First-principles data

Calculations on ordered Si$_{1.5}$Ge$_{0.5}$C (space group I$\bar{4}$m2, #119) with DFT (PBEsol) yield a lowest optical phonon frequency at Γ (imaginary shown as negative) of 112.8 1/cm.
Calculations on ZrTiSi2 (space group Pmn21) with PET-MAD-S 1.6 (machine-learned potential) yield a lowest optical phonon frequency at Γ (imaginary shown as negative) of 154.2 1/cm.
Calculations on Ni3Sn2Bi2 (space group C2/m) with DFT (PBEsol) yield a lowest optical phonon frequency at Γ (imaginary shown as negative) of 77.55 1/cm.
Calculations on Cu$_2$AgCo (space group P$\bar{6}$m2, #187) with EAM (force field) yield a lowest optical phonon frequency at Γ (imaginary shown as negative) of 51.38 1/cm.
With SevenNet-0 (machine-learned potential), we obtain for Zr$_2$HfN$_3$ (space group P$\bar{3}$m1, #164) a lowest optical phonon frequency at Γ (imaginary shown as negative) of 96.30 1/cm.
Calculations on YbZrSi2 (space group Amm2) with MACE-MPA-0 (machine-learned potential) yield a lowest optical phonon frequency at Γ (imaginary shown as negative) of 123.5 1/cm.
With DFT (PBE), we obtain for Nb$_3$CN$_2$ (space group P$\bar{6}$m2, #187) a lowest optical phonon frequency at Γ (imaginary shown as negative) of 153.5 1/cm.
With DFT (PBE), we obtain for Bi4PO4Cl (space group C2/m) a lowest optical phonon frequency at Γ (imaginary shown as negative) of -31.69 1/cm.